At the DFT (r2SCAN) level, FeLa2LiO6 (R-3) (+1.2% biaxial strain in the (0001) plane) shows a magnetization M of 0.3 μ_B/atom.

At the DFT-LDA level, Sn2Ge3Si3 (P3m1) shows an atomic volume of 24 Å³ per atom.